DFT results

crystal; symmetry; theory; result
cubic SrGeBr6; Fm-3m, #225; r2SCAN meta-GGA; volume per atom 41.8 Å³ per atom
orthorhombic LaSO; Cmce, #64; GW (G0W0 from HSE06); "strong optical absorption onset E_onset at 10 μm⁻¹ 5.156 eV; 589 nm reflectivity 14.44 %; refractive index at 589 nm 2.226; imaginary part of the refractive index at 589 nm 0.000; refractive index at 193 nm 3.264; imaginary part of the refractive index at 193 nm 0.873"